Calculated properties

ScInAl2N4 (Cm) was studied in r²SCAN, where its mean electron effective mass equals 0.63 m_e.
ordered Cd0.4Mg0.6S0.2Te0.8 (R3m) was studied in PBEsol, where its lowest optical phonon at the zone centre (negative if imaginary) equals 21.82 cm⁻¹.